{"formula": "GeSi₁₃", "sg": "R3m", "case": "neutral missing silicon atom (site 10 of 13), 42-atom cell, Si-rich", "xc": "PBE", "ΔEf [eV]": 3.47}
{"formula": "Si₄TaTi (110)", "sg": "F222", "case": "6.3 Å film", "xc": "PBE", "near-Fermi-level density of states (DOS, window half-width ≈ 0.2 eV) [states/eV per atom]": 0.657}
{"formula": "cubic Laves phase Pd₂Sr", "case": "neutral missing palladium atom, 24-atom cell", "xc": "PBEsol", "near-Fermi-level density of states (DOS, window half-width ≈ 0.4 eV) [states/eV per atom]": 0.437}
{"formula": "Ga", "sg": "Cmce", "case": "(010) surface, 3.9 Å film", "xc": "PBE", "remark": "doubtful", "near-Fermi-level density of states (DOS, window half-width ≈ 0.2 eV) [states/eV per atom]": 0.369}
{"formula": "Li2PdGa", "sg": "F-43m", "case": "(110) surface, 12.8 Å film", "xc": "LDA", "near-Fermi-level density of states (DOS, window half-width ≈ 0.2 eV) [states/eV per atom]": 0.433}
{"formula": "BrOSb", "case": "two-dimensional (2D) nanosheet", "xc": "PBEsol", "highest zone-center phonon frequency of the computed cell [cm-1]": 526.0}
{"formula": "Na₅O₆Re", "sg": "C2/m", "case": "neutral missing oxygen atom (site 2 of 2), 36-atom cell, from the pure elements", "xc": "SevenNet-0 (machine-learned potential)", "ΔEf [eV]": 3.97}
{"formula": "Se₇TaTeV", "sg": "P1", "xc": "PBEsol", "near-Fermi-level density of states (DOS, window half-width ≈ 0.4 eV) [states/eV per atom]": 0.326, "spin polarisation of the electronic states near the Fermi level [%]": 4.40, "largest local spin magnetic moment μ_spin [μ_B]": 0.374}